DFT results

| Crystal | Case | Functional | Remark | Isotropic part of the ¹³⁹La hyperfine tensor [MHz] | b(¹³⁹La) (A∥ = a_iso + 2b) [MHz] |
|---|---|---|---|---|---|
| hexagonal La2O3 | oxygen monovacancy paired with yttrium incorporated on the lanthanum sublattice, charge -1, spin 1/2, on the O site with 6 La at a mean 2.73 Å, about C1 symmetry, nucleus: La with 7 O at 2.36 to 2.84 Å, with the most spin | PBEsol on HSE06 geometries | this charge is never the stable one; the defect's images may have set the spin's place; the isotropic part lacks core polarization | 0.17 | 4.82 |